First-principles data

formula	system	functional	remark	result
amorphous Si$_{3}$N$_{4}$ with 4.3 NH$_{2}$/nm² and 4.3 NH/nm²	band of the antisymmetric C-H stretch of CH3 bonded to Si (6 modes per cell) at the reacting site after the step N-H* + SiMe3(NMe2) → N-SiMe3* + HNMe2, in-plane cell area of 1.2 nm²	r2SCAN+rVV10	such values missed their lab check in r2SCAN+rVV10; one small patch, and a learned potential made the glass; the product may have lower forms	harmonic wavenumber of the band's lowest mode 3071 cm-1; harmonic wavenumber of the band's highest mode 3102 cm-1; harmonic wavenumber (as seen by a field normal to the surface) 3082 cm-1; harmonic wavenumber (as seen by a field parallel to the surface) 3090 cm-1
(0001)-oriented α-Al$_{2}$O$_{3}$ with a hydroxylated surface (15.3 bridging OH sites/nm²)	band of the bend of OH bonded to two Al (mixed with the rock of CH3 bonded to Si; the 3rd highest in wavenumber of 3 such; 5 modes per cell) at the reacting site before the step O-SiMe3* + Al2Me6 → O-Al2Me5* + SiMe4 (earlier: SiMe3(NMe2) binds at O-H and loses NMe2 as HNMe2), in-plane cell area of 1.4 nm²	r2SCAN+rVV10	such values missed their lab check in r2SCAN+rVV10	harmonic wavenumber of the band's lowest mode 807 cm-1; harmonic wavenumber of the band's highest mode 860 cm-1; harmonic wavenumber (as seen by a field normal to the surface) 853 cm-1; harmonic wavenumber (as seen by a field parallel to the surface) 826 cm-1
α-cristobalite SiO$_{2}$(101) slab bearing 4.9 single silanols (≡Si-OH) per square nanometer of surface	band of the bend of CH bonded to two C and Ru (mixed with the C-C stretch of CH bonded to two C and Ru; the 3rd highest in wavenumber of 6 such; 2 modes per cell) at the reacting site after the step O-H* + RuCpEt(CO)2 → O-Ru(C5H5)(CO)2* + C2H6, in-plane cell area of 1.6 nm²	r2SCAN+rVV10	such values missed their lab check in r2SCAN+rVV10; the product may have lower forms	harmonic wavenumber of the band's lowest mode 1075 cm-1; harmonic wavenumber of the band's highest mode 1081 cm-1
amorphous InGaZnO4 with 6.9 OH per nm²	band of the umbrella of CH3 bonded to C (3 modes per cell) at the reacting site before the step O-H* + O-SiH2(NHtBu)* → (O)2SiH2* + tBuNH2 (earlier: SiH2(NHtBu)2 binds at O-H and loses NHtBu as tBuNH2), 1.2 nm² cell	r2SCAN+rVV10	such values missed their lab check in r2SCAN+rVV10; one small patch, and a learned potential made the glass	harmonic wavenumber of the band's lowest mode 1377 cm-1; harmonic wavenumber of the band's highest mode 1406 cm-1; harmonic wavenumber (as seen by a field normal to the surface) 1385 cm-1; harmonic wavenumber (as seen by a field parallel to the surface) 1391 cm-1